crystal  space group  theory  result  observed
MgCaTe₂  I4̄2d, no. 122  r2SCAN+rVV10  ρ_calc 3.48 g/cc; energy relative to competing phases 180 meV atom⁻¹; atomization energy per atom 3.56 eV/atom  -
α-Fe₂O₃  R3̄c, no. 167  r2SCAN linear response, Monte Carlo  linear-response Néel temperature TN 1043 K  Néel temperature 950 K (hematite (α))
FeMnGe  P4/nmm, no. 129  DFT (r2SCAN)  net magnetization 1.83 μB/atom  -
Fe2VAl  I4/mmm  DFT (r2SCAN)  formation energy from the elements -0.24 eV/atom  -
RbPdF3  Pm-3m  hybrid DFT (HSE06)  calculated Eg^dir 4.02 eV; ρ_calc 5.10 g/cc; energy relative to competing phases 3 meV atom⁻¹  density 5.2 g/cm³ (cubic perovskite, single crystal, X-ray)
As₂PoTe₂  C2/m, no. 12  r2SCAN+rVV10  mean atomic volume 29.8 Å³ per atom  -
knorringite (Cr₂Mg₃Si₃O₁₂)  -  r2SCAN+U  net magnetization 0.00 μB/atom  -
FeRbSi₂O₆  P1, no. 1  r2SCAN+U  mean atomic volume 15.8 Å³ per atom  -